Computed values

AlGa4As3N2 in C2, 16 GPa by PET-OMAD-S (machine-learned potential) -> mean atomic volume 15.1 Å^3/atom
Au4Se4Br3F in P1 by r2SCAN -> calculated band gap Eg 0.77 eV
CdSbP in C2, +0.5% uniaxial strain parallel to [100] by HSE06 -> calculated band gap Eg 0.77 eV
Hg3Pb3SeTe5 in Pmm2 by PBEsol -> formation enthalpy -0.11 eV per atom